DFT results

SbF5 [C2/c], T = 300 K by r2SCAN+rVV10 → lattice thermal conductivity κL 1.6 W m-1 K-1, phonon thermal conductivity of the isotopically pure crystal 1.6 W m-1 K-1, lattice thermal conductivity at a grain size of 100 nm 1.5 W m-1 K-1, phonon thermal diffusivity 0.64 mm²/s, volumetric specific heat at constant volume 2.48 MJ/(m³ K), heat-capacity-weighted anharmonic linewidth-to-frequency ratio in percent 5.6